First-principles data

Task: estimate the LDA result for Pb substituting for Cu in CuAu-ordered CuAlSe2 (P-4m2) (1 in 8) (remark: doubtful: it includes the strain energy of another functional's geometry).
Answer: energy of substitution 1.91 eV

Q: What does GGA-PBEsol give for the point defect Cd_Ge in kesterite Cu₂GeS₄Zn (1 in 4)?
A: The energy of substitution is 0.67 eV.

Q: What does r²SCAN give for the point defect Te_S in orthorhombic AgCNS (1 in 8)?
A: The energy of substitution is 0.79 eV.

Task: estimate the r²SCAN result for Al substituting for In (site 3 of 3) in NiIn6 (P4/mmm) (1 in 24) (remark: doubtful: the cells may differ in a second way, such as a distortion that only some of them made, so their differences needn't come from the stated change).
Answer: energy of substitution 0.03 eV

Q: What does r2SCAN+D3(BJ) give for the point defect I_Se (site 5 of 8) in ordered Ga₀.₇₅Al₀.₂₅Se (P3m1) (1 in 24) (remark: doubtful)?
A: The energy of substitution is 1.82 eV.

Task: estimate the WC result for the point defect Te_P in GaPSr (Pnma) (1 in 8) (remark: doubtful: it includes the strain energy of another functional's geometry).
Answer: energy of substitution 0.37 eV

Q: What does r²SCAN give for the point defect Ta_Nb (site 3 of 4) in IrNb₄Pd₃Si₄ (Pm) (1 in 8)?
A: The energy of substitution is 0.24 eV.

Q: What does HSE give for the point defect Au_Cu in CuGa₂Sc (Cmcm) (1 in 8) (remark: doubtful: it includes the strain energy of another functional's geometry)?
A: The energy of substitution is -0.45 eV.

Task: estimate the SevenNet-0+D3(BJ) (machine-learned potential) result for Y substituting for Sc (site 2 of 2) in Sc2BiSbTe6 (P1) (1 in 6).
Answer: energy of substitution -0.34 eV

Q: What does PET-MAD-S 1.6 (machine-learned potential) give for the point defect Tl_Ga in BaCaGa₂Zn₂ (P3̄m1) (1 in 8)?
A: The energy of substitution is 0.24 eV.

Q: What does HSE give for the point defect Br_S in stannite Cu₂GeHgS₄ (1 in 16) (remark: doubtful: it includes the strain energy of another functional's geometry)?
A: The energy of substitution is 1.27 eV.

Task: estimate the PET-OMAD-S+D3(BJ) (machine-learned potential) result for Mg substituting for Na in Na2CS3 (C2/c) (1 in 12).
Answer: energy of substitution -0.20 eV